Simulation summary

PBEsol + Landauer transport predicts that Mg substituting for Al at the Σ11 (113)[1-10] symmetric tilt grain boundary in L12 Al3Sc (1.81 solute atoms per nm²) (remark: the same calculation in r2SCAN missed its lab check on pure metals' clean boundaries; may not be converged) has a segregation-induced change in GB specific resistance of -0.070 fΩ m², a Sharvin-corrected specific resistance of 1.65 fΩ m², an average reflection probability R of 48.6 % and a Landauer conductance per unit area of 0.2953 ×10¹⁵ S/m².
DD-PBE0 on HSE06 geometries predicts that an Y-for-Al substitution neighboring an Y-for-Al substitution in wurtzite AlN (charge -1, spin 1/2, about Cs symmetry, nucleus: Al with 4 N at 1.82 to 1.91 Å, 3.13 Å from the atom with the most spin, mean of 2 alike) (remark: the isotropic part lacks core polarization) has an a_iso(²⁷Al) of 22.1 MHz and a ²⁷Al anisotropic hyperfine constant b (A∥ = a + 2b) of 0.92 MHz.